Relaxed structures from a DFT study of Ni substituting for Ru at the coincidence interface of RuAl(110) with N-terminated TiN(111)

They can include metastable forms and reference structures, such as a clean host or a free molecule. Learned potentials proposed many of the starting structures, and made any amorphous part.

A periodic cell (Al78N84NiRu77Ti63), relaxed in r2SCAN with the first 68 atoms held:
303
Lattice="-2.9827 8.4365 0 -17.8964 -4.2182 0 0.0428 -0.6317 20.9972" pbc="T T T"
Ti -6.276 -0.769 17.341
Ti -1.321 0.802 17.264
Ti -15.205 1.019 17.34
Ti -4.257 1.421 17.283
Ti -18.213 1.636 17.342
Ti -11.225 5.445 17.327
Ti -3.301 6.458 17.33
Ti -16.229 -4.036 17.393
Ti -11.24 -2.417 17.398
Ti -17.233 -1.185 17.447
Ti -9.238 -0.168 17.371
Ti -12.188 0.432 17.402
Ti -7.21 2.055 17.411
Ti -16.2 3.789 17.416
Ti -5.223 4.242 17.444
Ti -8.235 4.855 17.353
Ti -6.272 7.06 17.384
Ti -14.247 -1.791 17.511
Ti -10.185 2.658 17.452
Ti -13.209 3.204 17.458
Ti -2.273 3.633 17.485
N -17.883 -4.485 18.329
N -19.894 1.172 18.316
N -3.921 3.05 18.325
N -17.866 3.3 18.32
N -6.909 3.782 18.322
N -18.877 -1.853 18.401
N -2.942 0.342 18.428
N -14.887 2.618 18.404
N -9.933 4.431 18.433
N -4.916 5.973 18.383
N -15.898 -2.361 18.492
N -10.828 -0.698 18.526
N -16.986 0.495 18.493
N -5.899 0.877 18.505
N -8.864 1.602 18.53
N -11.845 2.06 18.506
N -12.892 4.904 18.521
N -12.853 -2.908 18.565
N -7.933 -1.406 18.616
N -13.88 -0.031 18.613
N -7.905 6.545 18.618
Ru -12.301 -0.96 19.931
Ru -15.267 -0.964 19.99
Ru -9.402 -0.799 20.03
Ru -6.415 -0.804 19.986
Al -1.974 1.276 20.005
Ru -18.279 -0.886 20.083
Ru -3.489 -0.833 20.1
Al -13.861 1.266 20.127
Ru -9.4 3.31 20.069
Ru -12.399 3.364 20.076
Al -10.833 5.459 20.068
Al -16.813 -3.007 20.161
Al -10.811 -3.02 20.215
Al -19.839 1.221 20.199
Al -16.813 1.253 20.227
Al -10.934 1.277 20.153
Al -7.927 1.266 20.227
Al -4.974 1.277 20.187
Ru -18.278 3.332 20.22
Ru -3.528 3.348 20.229
Ru -15.349 3.351 20.187
Ru -6.46 3.392 20.171
Al -7.901 5.463 20.235
Al -4.966 5.511 20.235
Ru -3.383 7.598 20.181
Al -13.825 -3.034 20.267
Ru -18.41 -2.36 1.169
Ru -15.412 -2.364 1.22
Ru -12.383 -2.34 1.231
Al -16.875 -0.258 1.248
Al -13.911 -0.264 1.248
Ru -15.365 1.831 1.182
Ru -12.413 1.829 1.159
Ru -9.448 1.831 1.209
Ru -18.371 1.861 1.207
Ru -6.459 1.861 1.22
Ru -3.456 1.891 1.182
Al -13.866 3.968 1.248
Al -10.921 3.962 1.208
Ru -12.387 6.109 1.188
Ru -9.462 6.093 1.155
Ru -6.478 6.09 1.248
Ru -3.479 6.078 1.213
Al -10.932 -0.248 1.266
Al -7.914 -0.243 1.28
Al -4.965 -0.234 1.274
Al -2.027 -0.243 1.261
Al -19.9 3.966 1.309
Al -16.864 3.969 1.321
Al -7.978 3.969 1.277
Al -4.988 3.982 1.348
Al -1.933 3.98 1.268
Al -16.914 -2.364 3.331
Al -13.9 -2.366 3.346
Al -10.906 -2.365 3.345
Ru -15.402 -0.257 3.343
Ru -12.417 -0.255 3.348
Al -19.869 1.862 3.343
Al -16.884 1.858 3.329
Al -13.903 1.852 3.322
Al -10.937 1.851 3.33
Al -7.937 1.855 3.343
Al -4.944 1.863 3.342
Al -1.987 1.86 3.331
Ru -12.407 3.959 3.323
Ru -9.451 3.962 3.333
Al -10.918 6.074 3.328
Al -7.969 6.073 3.333
Al -4.96 6.072 3.348
Ru -18.379 -0.254 3.356
Ru -9.429 -0.255 3.362
Ru -6.447 -0.249 3.354
Ru -3.475 -0.247 3.361
Ru -18.381 3.97 3.373
Ru -15.378 3.963 3.357
Ru -6.466 3.963 3.379
Ru -3.455 3.963 3.374
Ru -3.488 8.188 3.361
Ru -15.4 -2.374 5.448
Ru -9.428 -2.372 5.447
Ru -15.404 1.853 5.448
Ru -12.434 1.855 5.436
Ru -9.421 1.856 5.427
Ru -9.439 6.069 5.45
Ru -6.458 6.074 5.444
Ru -18.402 -2.368 5.453
Ru -12.408 -2.371 5.461
Al -16.901 -0.263 5.477
Al -13.911 -0.264 5.465
Al -10.931 -0.256 5.463
Al -7.917 -0.254 5.471
Al -4.966 -0.254 5.476
Al -1.997 -0.258 5.474
Ru -18.376 1.85 5.462
Ru -6.435 1.858 5.47
Ru -3.474 1.859 5.484
Al -19.88 3.961 5.464
Al -16.868 3.961 5.481
Al -13.902 3.96 5.479
Al -10.941 3.955 5.464
Al -7.95 3.963 5.462
Al -4.946 3.967 5.478
Al -1.976 3.964 5.49
Ru -3.464 6.069 5.458
Al -16.904 -2.372 7.49
Al -13.931 -2.363 7.532
Al -10.879 -2.37 7.542
Al -13.966 1.845 7.542
Al -10.902 1.836 7.458
Al -7.905 1.853 7.525
Al -10.919 6.055 7.531
Al -7.973 6.063 7.525
Al -4.948 6.067 7.537
Ru -15.415 -0.26 7.601
Ru -12.422 -0.26 7.603
Ru -9.41 -0.267 7.555
Ru -6.423 -0.271 7.645
Ru -3.497 -0.29 7.617
Ru -0.505 -0.287 7.583
Ru -18.403 -0.242 7.638
Al -2.005 1.845 7.56
Al -19.856 1.852 7.561
Al -16.903 1.856 7.561
Al -4.959 1.858 7.593
Ru -12.432 3.929 7.624
Ru -18.372 3.959 7.602
Ru -15.382 3.971 7.641
Ru -9.429 3.958 7.583
Ru -6.433 3.992 7.594
Ru -3.46 3.986 7.648
Al -19.872 3.995 9.541
Ru -18.353 -2.413 9.617
Ni -15.5 -2.366 9.556
Ru -12.476 -2.399 9.606
Al -16.887 -0.325 9.579
Al -13.942 -0.262 9.601
Al -10.881 -0.32 9.569
Al -7.942 -0.271 9.559
Al -2.046 -0.236 9.584
Ru -12.327 1.844 9.569
Ru -9.381 1.8 9.624
Al -10.872 3.913 9.616
Al -7.917 3.923 9.568
Al -4.897 3.911 9.642
Al -16.942 4.006 9.648
Ru -9.381 -2.413 9.686
Al -5.006 -0.266 9.729
Ru -3.426 1.826 9.718
Ru -15.473 1.864 9.728
Ru -6.431 1.883 9.725
Al -1.954 3.902 9.693
Ru -18.447 1.914 9.834
Al -13.882 3.923 9.796
Ru -9.431 5.998 9.812
Ru -6.434 5.985 9.767
Ru -3.53 6.142 9.86
N -7.939 -1.342 11.18
N 0.002 -0.293 11.217
N -1.969 5.244 11.182
N -7.907 6.616 11.177
N -2.945 0.301 11.275
N -16.748 0.511 11.276
N -3.995 3.142 11.291
N -17.839 3.369 11.3
N -6.977 3.605 11.265
N -9.946 4.33 11.293
N -5.006 5.913 11.267
N -15.853 -2.293 11.41
N -18.851 -1.61 11.376
N -10.929 -0.758 11.426
N -5.911 0.775 11.369
N -14.865 2.849 11.398
N -12.903 4.866 11.369
N -12.885 -2.962 11.463
N -13.856 -0.184 11.475
N -8.935 1.428 11.477
N -11.925 2.162 11.469
Ti -17.517 -2.779 12.342
Ti -13.576 1.578 12.306
Ti -2.632 2.004 12.337
Ti -16.512 2.182 12.348
Ti -5.655 2.548 12.345
Ti -19.494 2.787 12.288
Ti -14.549 -3.392 12.404
Ti -9.574 -1.849 12.408
Ti -7.608 0.353 12.438
Ti -10.622 0.97 12.353
Ti -8.631 3.154 12.384
Ti -3.652 4.777 12.396
Ti -6.6 5.376 12.425
Ti -4.602 7.631 12.402
Ti -12.548 -1.249 12.458
Ti -15.532 -0.646 12.459
Ti -4.615 -0.237 12.468
Ti -18.542 -0.024 12.458
Ti -11.589 3.79 12.515
Ti -14.527 4.41 12.533
Ti -9.568 5.976 12.456
N -1.304 0.854 13.633
N -18.193 1.672 13.623
N -2.295 3.663 13.645
N -5.276 4.233 13.635
N -8.25 4.838 13.65
N -3.285 6.462 13.602
N -6.272 7.039 13.64
N -16.223 -4.002 13.658
N -11.221 -2.374 13.749
N -14.216 -1.798 13.738
N -17.196 -1.17 13.678
N -6.277 -0.793 13.685
N -9.248 -0.188 13.717
N -12.226 0.431 13.737
N -15.203 1.053 13.691
N -4.282 1.443 13.655
N -7.26 2.023 13.68
N -10.238 2.629 13.716
N -13.214 3.23 13.743
N -16.207 3.844 13.732
N -11.228 5.467 13.693
Ti -17.864 -4.536 14.814
Ti -2.968 0.265 14.841
Ti -15.885 -2.298 14.926
Ti -18.874 -1.708 14.861
Ti -7.905 -1.324 14.909
Ti -10.862 -0.721 14.929
Ti -13.875 -0.129 14.937
Ti -16.872 0.502 14.894
Ti -5.945 0.88 14.887
Ti -19.863 1.125 14.857
Ti -8.913 1.499 14.928
Ti -11.902 2.099 14.939
Ti -14.866 2.7 14.924
Ti -3.938 3.115 14.855
Ti -17.853 3.294 14.866
Ti -6.928 3.712 14.868
Ti -9.894 4.329 14.909
Ti -4.977 5.934 14.864
Ti -7.933 6.532 14.886
Ti -12.894 -2.901 14.978
Ti -12.874 4.946 14.954
N -1.64 -0.849 16.045
N -14.536 -3.43 16.126
N -17.537 -2.846 16.059
N -4.615 -0.257 16.103
N -18.537 -0.057 16.098
N -7.59 0.372 16.145
N -13.547 1.549 16.148
N -2.63 1.981 16.051
N -16.541 2.167 16.105
N -5.603 2.581 16.079
N -19.53 2.798 16.05
N -8.58 3.185 16.116
N -11.558 3.765 16.14
N -3.619 4.78 16.057
N -6.592 5.397 16.079
N -9.564 6.002 16.11
N -9.567 -1.828 16.155
N -12.557 -1.247 16.19
N -15.548 -0.672 16.166
N -10.565 0.978 16.159
N -14.53 4.364 16.155

A periodic cell (Al78N84NiRu77Ti63), relaxed in r2SCAN with the first 68 atoms held:
303
Lattice="-2.9827 8.4365 0 -17.8964 -4.2182 0 0.0428 -0.6317 20.9972" pbc="T T T"
Ti -6.276 -0.769 17.341
Ti -1.321 0.802 17.264
Ti -15.205 1.019 17.34
Ti -4.257 1.421 17.283
Ti -18.213 1.636 17.342
Ti -11.225 5.445 17.327
Ti -3.301 6.458 17.33
Ti -16.229 -4.036 17.393
Ti -11.24 -2.417 17.398
Ti -17.233 -1.185 17.447
Ti -9.238 -0.168 17.371
Ti -12.188 0.432 17.402
Ti -7.21 2.055 17.411
Ti -16.2 3.789 17.416
Ti -5.223 4.242 17.444
Ti -8.235 4.855 17.353
Ti -6.272 7.06 17.384
Ti -14.247 -1.791 17.511
Ti -10.185 2.658 17.452
Ti -13.209 3.204 17.458
Ti -2.273 3.633 17.485
N -17.883 -4.485 18.329
N -19.894 1.172 18.316
N -3.921 3.05 18.325
N -17.866 3.3 18.32
N -6.909 3.782 18.322
N -18.877 -1.853 18.401
N -2.942 0.342 18.428
N -14.887 2.618 18.404
N -9.933 4.431 18.433
N -4.916 5.973 18.383
N -15.898 -2.361 18.492
N -10.828 -0.698 18.526
N -16.986 0.495 18.493
N -5.899 0.877 18.505
N -8.864 1.602 18.53
N -11.845 2.06 18.506
N -12.892 4.904 18.521
N -12.853 -2.908 18.565
N -7.933 -1.406 18.616
N -13.88 -0.031 18.613
N -7.905 6.545 18.618
Ru -12.301 -0.96 19.931
Ru -15.267 -0.964 19.99
Ru -9.402 -0.799 20.03
Ru -6.415 -0.804 19.986
Al -1.974 1.276 20.005
Ru -18.279 -0.886 20.083
Ru -3.489 -0.833 20.1
Al -13.861 1.266 20.127
Ru -9.4 3.31 20.069
Ru -12.399 3.364 20.076
Al -10.833 5.459 20.068
Al -16.813 -3.007 20.161
Al -10.811 -3.02 20.215
Al -19.839 1.221 20.199
Al -16.813 1.253 20.227
Al -10.934 1.277 20.153
Al -7.927 1.266 20.227
Al -4.974 1.277 20.187
Ru -18.278 3.332 20.22
Ru -3.528 3.348 20.229
Ru -15.349 3.351 20.187
Ru -6.46 3.392 20.171
Al -7.901 5.463 20.235
Al -4.966 5.511 20.235
Ru -3.383 7.598 20.181
Al -13.825 -3.034 20.267
Ru -18.411 -2.355 1.168
Ru -15.411 -2.357 1.22
Ru -12.383 -2.334 1.23
Al -16.874 -0.252 1.248
Al -13.909 -0.257 1.248
Ru -15.365 1.837 1.184
Ru -12.413 1.835 1.16
Ru -9.449 1.834 1.21
Ru -18.37 1.867 1.209
Ru -6.461 1.865 1.22
Ru -3.457 1.895 1.181
Al -13.865 3.973 1.249
Al -10.921 3.967 1.209
Ru -12.386 6.113 1.185
Ru -9.462 6.096 1.155
Ru -6.48 6.095 1.247
Ru -3.479 6.083 1.212
Al -10.932 -0.243 1.267
Al -7.915 -0.238 1.28
Al -4.967 -0.229 1.272
Al -2.027 -0.238 1.259
Al -19.9 3.972 1.308
Al -16.862 3.974 1.321
Al -7.979 3.973 1.277
Al -4.99 3.987 1.349
Al -1.933 3.986 1.268
Al -16.914 -2.354 3.33
Al -13.898 -2.355 3.345
Al -10.899 -2.355 3.339
Ru -15.401 -0.245 3.346
Ru -12.417 -0.244 3.348
Al -19.872 1.874 3.341
Al -16.877 1.87 3.336
Al -13.901 1.862 3.326
Al -10.938 1.86 3.334
Al -7.942 1.864 3.346
Al -4.947 1.874 3.339
Al -1.989 1.872 3.329
Ru -12.405 3.968 3.325
Ru -9.451 3.971 3.336
Al -10.919 6.084 3.328
Al -7.971 6.083 3.334
Al -4.964 6.084 3.346
Ru -18.377 -0.241 3.355
Ru -9.429 -0.245 3.363
Ru -6.448 -0.239 3.354
Ru -3.478 -0.235 3.357
Ru -18.379 3.981 3.373
Ru -15.375 3.973 3.359
Ru -6.471 3.972 3.38
Ru -3.457 3.977 3.371
Ru -3.49 8.201 3.357
Ru -15.396 -2.352 5.438
Ru -12.395 -2.353 5.449
Ru -9.425 -2.354 5.446
Ru -18.404 -2.345 5.449
Ru -9.426 1.872 5.434
Ru -6.461 6.087 5.443
Al -16.894 -0.239 5.48
Al -13.908 -0.246 5.468
Al -10.925 -0.237 5.462
Al -7.92 -0.238 5.472
Al -4.969 -0.24 5.472
Al -2.004 -0.237 5.464
Ru -18.38 1.875 5.46
Ru -15.39 1.871 5.465
Ru -12.433 1.872 5.453
Ru -6.437 1.873 5.467
Ru -3.481 1.876 5.48
Al -19.882 3.985 5.46
Al -16.861 3.981 5.481
Al -13.895 3.977 5.483
Al -10.939 3.969 5.469
Al -7.957 3.978 5.469
Al -4.951 3.984 5.474
Al -1.985 3.984 5.481
Ru -9.443 6.084 5.45
Ru -3.471 6.091 5.457
Al -10.877 -2.351 7.547
Al -16.916 -2.341 7.483
Al -13.867 -2.342 7.505
Al -16.915 1.882 7.545
Al -10.92 1.865 7.481
Al -7.903 1.869 7.519
Al -10.923 6.075 7.535
Al -7.977 6.074 7.525
Al -4.954 6.088 7.537
Ru -6.423 -0.258 7.643
Ru -3.503 -0.274 7.614
Ru -0.52 -0.255 7.571
Ru -18.419 -0.21 7.617
Ru -15.401 -0.228 7.609
Ru -12.405 -0.222 7.609
Ru -9.411 -0.246 7.558
Al -19.874 1.887 7.554
Al -13.914 1.869 7.587
Al -4.966 1.875 7.593
Al -2.023 1.869 7.555
Ru -18.37 3.991 7.582
Ru -15.365 3.973 7.65
Ru -12.425 3.954 7.649
Ru -9.44 3.97 7.6
Ru -6.437 4.008 7.593
Ru -3.473 4.009 7.643
Al -19.914 4.03 9.53
Ru -18.392 -2.358 9.61
Ru -12.445 -2.391 9.634
Ru -15.457 -2.334 9.577
Al -16.935 -0.268 9.576
Al -10.89 -0.288 9.559
Al -7.94 -0.26 9.559
Al -13.876 -0.222 9.604
Al -2.052 -0.206 9.578
Ni -12.25 1.839 9.568
Ru -9.368 1.81 9.615
Al -10.899 3.903 9.637
Al -7.915 3.942 9.573
Al -4.91 3.93 9.646
Al -16.93 4.007 9.641
Ru -9.377 -2.39 9.705
Al -5.013 -0.253 9.728
Ru -3.448 1.844 9.721
Ru -15.51 1.868 9.708
Ru -6.444 1.895 9.72
Al -1.984 3.944 9.668
Ru -18.479 1.958 9.791
Al -13.855 3.893 9.791
Ru -9.435 6.003 9.812
Ru -6.44 6.008 9.767
Ru -3.542 6.172 9.87
N -7.943 -1.339 11.178
N -0.004 -0.324 11.233
N -1.957 5.238 11.18
N -7.915 6.612 11.18
N -2.951 0.301 11.274
N -16.742 0.488 11.311
N -3.995 3.147 11.293
N -17.836 3.343 11.304
N -6.979 3.601 11.266
N -9.947 4.326 11.29
N -5.017 5.901 11.271
N -18.849 -1.631 11.394
N -10.933 -0.762 11.4
N -5.914 0.773 11.365
N -11.932 2.161 11.393
N -14.836 2.822 11.375
N -12.89 4.856 11.354
N -12.874 -2.969 11.473
N -15.87 -2.316 11.478
N -13.844 -0.165 11.477
N -8.943 1.425 11.475
Ti -10.633 0.974 12.327
Ti -13.547 1.572 12.329
Ti -2.629 2.002 12.338
Ti -5.656 2.546 12.342
Ti -19.485 2.777 12.285
Ti -14.524 -3.417 12.408
Ti -17.534 -2.803 12.382
Ti -9.568 -1.857 12.42
Ti -7.61 0.349 12.438
Ti -16.492 2.17 12.352
Ti -8.634 3.148 12.383
Ti -3.648 4.773 12.394
Ti -6.602 5.373 12.427
Ti -4.6 7.622 12.396
Ti -12.538 -1.251 12.466
Ti -15.519 -0.651 12.457
Ti -4.619 -0.24 12.468
Ti -18.526 -0.032 12.457
Ti -11.588 3.778 12.51
Ti -14.516 4.4 12.517
Ti -9.569 5.974 12.454
N -1.313 0.843 13.639
N -18.188 1.662 13.63
N -2.294 3.66 13.648
N -5.279 4.229 13.636
N -8.253 4.834 13.649
N -3.286 6.454 13.606
N -6.277 7.035 13.64
N -16.22 -4.016 13.67
N -11.218 -2.379 13.741
N -14.206 -1.805 13.743
N -17.195 -1.177 13.691
N -6.279 -0.795 13.684
N -9.253 -0.189 13.711
N -12.219 0.43 13.731
N -15.196 1.045 13.697
N -4.286 1.442 13.655
N -7.262 2.021 13.678
N -10.242 2.624 13.704
N -13.208 3.223 13.735
N -16.197 3.835 13.732
N -11.228 5.461 13.689
Ti -17.865 -4.544 14.817
Ti -2.97 0.262 14.841
Ti -15.881 -2.308 14.934
Ti -18.877 -1.71 14.868
Ti -7.907 -1.327 14.903
Ti -10.862 -0.722 14.927
Ti -13.875 -0.133 14.941
Ti -16.865 0.494 14.897
Ti -5.948 0.879 14.887
Ti -19.864 1.118 14.859
Ti -8.917 1.495 14.922
Ti -11.897 2.094 14.934
Ti -14.857 2.701 14.926
Ti -3.943 3.11 14.857
Ti -17.856 3.291 14.863
Ti -6.931 3.707 14.869
Ti -9.898 4.329 14.905
Ti -12.876 4.939 14.949
Ti -4.982 5.929 14.866
Ti -7.94 6.53 14.889
Ti -12.888 -2.907 14.977
N -1.642 -0.852 16.047
N -14.532 -3.435 16.127
N -17.536 -2.85 16.062
N -4.616 -0.258 16.103
N -18.537 -0.059 16.099
N -7.592 0.37 16.143
N -13.546 1.547 16.148
N -2.631 1.979 16.052
N -16.54 2.164 16.105
N -5.606 2.58 16.08
N -19.528 2.793 16.051
N -8.583 3.183 16.114
N -11.557 3.763 16.139
N -3.62 4.778 16.056
N -6.595 5.396 16.079
N -9.567 6.001 16.11
N -9.567 -1.83 16.152
N -12.554 -1.249 16.189
N -15.545 -0.676 16.167
N -10.564 0.976 16.158
N -14.528 4.361 16.157

A periodic cell (Al78N84NiRu77Ti63), relaxed in r2SCAN with the first 68 atoms held:
303
Lattice="-2.9827 8.4365 0 -17.8964 -4.2182 0 0.0428 -0.6317 20.9972" pbc="T T T"
Ti -6.276 -0.769 17.341
Ti -1.321 0.802 17.264
Ti -15.205 1.019 17.34
Ti -4.257 1.421 17.283
Ti -18.213 1.636 17.342
Ti -11.225 5.445 17.327
Ti -3.301 6.458 17.33
Ti -16.229 -4.036 17.393
Ti -11.24 -2.417 17.398
Ti -17.233 -1.185 17.447
Ti -9.238 -0.168 17.371
Ti -12.188 0.432 17.402
Ti -7.21 2.055 17.411
Ti -16.2 3.789 17.416
Ti -5.223 4.242 17.444
Ti -8.235 4.855 17.353
Ti -6.272 7.06 17.384
Ti -14.247 -1.791 17.511
Ti -10.185 2.658 17.452
Ti -13.209 3.204 17.458
Ti -2.273 3.633 17.485
N -17.883 -4.485 18.329
N -19.894 1.172 18.316
N -3.921 3.05 18.325
N -17.866 3.3 18.32
N -6.909 3.782 18.322
N -18.877 -1.853 18.401
N -2.942 0.342 18.428
N -14.887 2.618 18.404
N -9.933 4.431 18.433
N -4.916 5.973 18.383
N -15.898 -2.361 18.492
N -10.828 -0.698 18.526
N -16.986 0.495 18.493
N -5.899 0.877 18.505
N -8.864 1.602 18.53
N -11.845 2.06 18.506
N -12.892 4.904 18.521
N -12.853 -2.908 18.565
N -7.933 -1.406 18.616
N -13.88 -0.031 18.613
N -7.905 6.545 18.618
Ru -12.301 -0.96 19.931
Ru -15.267 -0.964 19.99
Ru -9.402 -0.799 20.03
Ru -6.415 -0.804 19.986
Al -1.974 1.276 20.005
Ru -18.279 -0.886 20.083
Ru -3.489 -0.833 20.1
Al -13.861 1.266 20.127
Ru -9.4 3.31 20.069
Ru -12.399 3.364 20.076
Al -10.833 5.459 20.068
Al -16.813 -3.007 20.161
Al -10.811 -3.02 20.215
Al -19.839 1.221 20.199
Al -16.813 1.253 20.227
Al -10.934 1.277 20.153
Al -7.927 1.266 20.227
Al -4.974 1.277 20.187
Ru -18.278 3.332 20.22
Ru -3.528 3.348 20.229
Ru -15.349 3.351 20.187
Ru -6.46 3.392 20.171
Al -7.901 5.463 20.235
Al -4.966 5.511 20.235
Ru -3.383 7.598 20.181
Al -13.825 -3.034 20.267
Ru -18.414 -2.351 1.167
Ru -15.414 -2.356 1.22
Ru -12.385 -2.33 1.23
Al -13.912 -0.255 1.246
Al -16.878 -0.249 1.249
Ru -15.367 1.839 1.183
Ru -12.415 1.839 1.159
Ru -9.45 1.839 1.209
Ru -18.374 1.872 1.207
Ru -6.461 1.87 1.219
Ru -3.458 1.9 1.181
Al -13.868 3.977 1.247
Al -10.921 3.971 1.207
Ru -12.387 6.117 1.186
Ru -9.463 6.102 1.155
Ru -6.48 6.1 1.248
Ru -3.481 6.087 1.212
Al -10.933 -0.239 1.266
Al -7.915 -0.235 1.278
Al -4.966 -0.224 1.273
Al -2.028 -0.233 1.261
Al -19.904 3.976 1.311
Al -16.866 3.978 1.322
Al -7.98 3.978 1.276
Al -4.992 3.992 1.347
Al -1.936 3.991 1.27
Al -16.921 -2.343 3.328
Al -13.906 -2.348 3.344
Al -10.903 -2.347 3.339
Ru -15.407 -0.238 3.342
Ru -12.42 -0.238 3.346
Al -19.879 1.884 3.345
Al -16.89 1.878 3.331
Al -13.907 1.869 3.324
Al -10.937 1.867 3.329
Al -7.938 1.873 3.342
Al -4.952 1.882 3.337
Al -1.994 1.883 3.33
Ru -12.409 3.975 3.322
Ru -9.452 3.979 3.333
Al -10.921 6.09 3.328
Al -7.971 6.091 3.334
Al -4.964 6.095 3.349
Ru -18.384 -0.23 3.355
Ru -9.429 -0.238 3.36
Ru -6.45 -0.233 3.353
Ru -3.479 -0.226 3.361
Ru -0.512 -0.223 3.361
Ru -18.388 3.99 3.378
Ru -15.382 3.981 3.357
Ru -6.469 3.982 3.379
Ru -3.463 3.988 3.373
Ru -15.411 -2.337 5.437
Ru -12.404 -2.344 5.448
Ru -9.43 -2.348 5.447
Ru -12.432 1.879 5.433
Ru -9.421 1.881 5.427
Ru -9.443 6.093 5.45
Ru -6.461 6.103 5.446
Ru -18.413 -2.325 5.456
Al -16.906 -0.224 5.473
Al -13.92 -0.232 5.465
Al -10.926 -0.23 5.457
Al -7.92 -0.229 5.47
Al -4.973 -0.229 5.477
Al -2.005 -0.22 5.473
Ru -18.391 1.896 5.464
Ru -15.413 1.885 5.451
Ru -6.439 1.885 5.47
Ru -3.491 1.89 5.476
Al -19.893 4.003 5.471
Al -16.881 3.996 5.488
Al -13.903 3.985 5.476
Al -10.943 3.98 5.463
Al -7.951 3.99 5.462
Al -4.951 4.001 5.481
Al -1.997 4.002 5.48
Ru -3.476 6.112 5.468
Al -16.95 -2.314 7.494
Al -13.895 -2.328 7.497
Al -10.885 -2.342 7.546
Al -13.96 1.872 7.532
Al -10.896 1.869 7.458
Al -7.908 1.884 7.529
Al -2.03 1.899 7.538
Al -10.926 6.083 7.533
Al -7.973 6.096 7.524
Al -4.949 6.112 7.544
Ru -3.504 -0.252 7.618
Ru -18.431 -0.18 7.624
Ru -15.428 -0.223 7.6
Ru -12.413 -0.224 7.588
Ru -9.41 -0.241 7.556
Ru -6.43 -0.243 7.645
Ru -0.526 -0.207 7.606
Al -19.89 1.918 7.57
Al -16.924 1.908 7.56
Al -4.967 1.892 7.591
Ru -18.399 4.015 7.605
Ru -15.383 3.996 7.637
Ru -12.436 3.96 7.623
Ru -9.427 3.991 7.584
Ru -6.436 4.024 7.596
Ru -3.469 4.027 7.66
Ni -18.445 -2.283 9.537
Ru -12.477 -2.369 9.611
Ru -15.499 -2.311 9.572
Al -10.882 -0.284 9.56
Al -16.952 -0.23 9.568
Al -13.908 -0.209 9.595
Al -7.943 -0.239 9.567
Al -2.037 -0.177 9.577
Ru -9.378 1.831 9.632
Ru -12.319 1.875 9.568
Al -10.873 3.946 9.608
Al -7.91 3.954 9.575
Al -19.967 4.098 9.577
Ru -9.381 -2.38 9.706
Al -5.012 -0.234 9.723
Ru -15.466 1.896 9.707
Ru -6.427 1.913 9.719
Ru -3.428 1.861 9.707
Al -1.967 3.946 9.699
Al -16.941 4.023 9.651
Al -4.908 3.952 9.658
Ru -18.492 1.984 9.801
Al -13.88 3.953 9.792
Ru -9.427 6.023 9.809
Ru -6.443 6.031 9.766
Ru -3.544 6.205 9.885
N -7.936 -1.335 11.178
N -1.959 5.243 11.186
N -7.912 6.61 11.187
N -18.836 -1.64 11.289
N -2.929 0.305 11.265
N -16.75 0.476 11.313
N -3.989 3.147 11.288
N -17.835 3.345 11.314
N -6.978 3.599 11.272
N -9.942 4.328 11.287
N -5.019 5.885 11.271
N -2.957 8.051 11.288
N -10.925 -0.771 11.407
N -5.905 0.775 11.358
N -14.859 2.836 11.398
N -12.901 4.863 11.37
N -12.871 -2.975 11.465
N -15.86 -2.329 11.479
N -13.847 -0.189 11.477
N -8.929 1.419 11.477
N -11.921 2.151 11.473
Ti -17.559 -2.806 12.29
Ti -10.618 0.962 12.349
Ti -13.567 1.568 12.313
Ti -2.624 1.999 12.327
Ti -5.653 2.543 12.343
Ti -19.462 2.754 12.313
Ti -14.514 -3.427 12.428
Ti -9.569 -1.856 12.418
Ti -18.516 -0.054 12.437
Ti -7.603 0.347 12.446
Ti -16.496 2.158 12.355
Ti -8.631 3.149 12.385
Ti -3.643 4.766 12.399
Ti -6.599 5.369 12.427
Ti -4.588 7.613 12.387
Ti -12.539 -1.258 12.46
Ti -15.523 -0.66 12.456
Ti -4.613 -0.242 12.466
Ti -11.586 3.784 12.51
Ti -14.52 4.398 12.539
Ti -9.561 5.974 12.455
N -1.305 0.838 13.624
N -4.276 1.44 13.648
N -18.185 1.644 13.631
N -2.286 3.65 13.637
N -5.275 4.225 13.638
N -3.287 6.442 13.618
N -6.27 7.032 13.64
N -16.22 -4.024 13.675
N -11.217 -2.38 13.75
N -14.206 -1.81 13.745
N -17.203 -1.197 13.672
N -6.272 -0.797 13.683
N -9.247 -0.191 13.716
N -12.221 0.424 13.739
N -15.199 1.038 13.698
N -7.257 2.019 13.681
N -10.236 2.624 13.715
N -13.208 3.223 13.744
N -16.2 3.832 13.738
N -8.25 4.832 13.651
N -11.225 5.462 13.693
Ti -17.854 -4.548 14.813
Ti -2.972 0.257 14.843
Ti -15.887 -2.313 14.926
Ti -18.873 -1.72 14.852
Ti -7.901 -1.326 14.909
Ti -10.859 -0.724 14.929
Ti -13.873 -0.138 14.937
Ti -16.871 0.49 14.893
Ti -5.939 0.876 14.885
Ti -19.859 1.1 14.864
Ti -8.911 1.493 14.927
Ti -11.898 2.094 14.937
Ti -14.862 2.698 14.929
Ti -3.935 3.103 14.853
Ti -17.847 3.277 14.872
Ti -6.927 3.705 14.869
Ti -9.894 4.326 14.907
Ti -4.981 5.922 14.874
Ti -7.94 6.527 14.889
Ti -12.89 -2.905 14.982
Ti -12.873 4.94 14.956
N -1.639 -0.854 16.044
N -2.628 1.975 16.048
N -14.534 -3.439 16.126
N -17.535 -2.855 16.058
N -4.613 -0.26 16.103
N -18.534 -0.067 16.097
N -7.589 0.37 16.144
N -13.546 1.544 16.148
N -16.537 2.157 16.108
N -5.604 2.577 16.079
N -19.528 2.788 16.051
N -8.58 3.183 16.116
N -11.556 3.762 16.14
N -3.618 4.774 16.057
N -6.593 5.393 16.081
N -9.565 5.999 16.112
N -9.565 -1.83 16.154
N -12.555 -1.25 16.191
N -15.545 -0.681 16.165
N -10.563 0.975 16.159
N -14.526 4.36 16.158
